DFT results

With vdW-DF-C09, we obtain for AlCu<sub>2</sub>Mn (#225) (on the lattice of MnNi2Al) an electronic density of states near the Fermi level (within about 0.2 eV) of 0.353 states/eV per atom, an average electron speed at the Fermi level of 7.017 10⁵ m/s, a spin polarisation near the Fermi level of -5.48 % and a maximum local spin moment of 3.098 Bohr magnetons. As measured, unstrained AlCu2Mn (Heusler, Fm-3m) has an ordered moment of 4 μB (for Mn).
With PBEsol+SOC, we obtain for SnAuLa (#186) an electronic density of states near the Fermi level (within about 0.2 eV) of 0.206 states/eV per atom.
With r2SCAN+rVV10, we obtain for Zr2CoSi2 (C2/m) an electronic density of states near the Fermi level (within about 0.2 eV) of 0.666 states/eV per atom.
Calculations on Hf6PtAl2 (P-62m) with vdW-DF3-opt2 yield an electronic density of states near the Fermi level (within about 0.2 eV) of 0.864 states/eV per atom.